Calculated properties

Within r2SCAN+rVV10, the (100) surface of HfZr3O in Pm-3m is found to have a γ_surf of 1.86 J m⁻².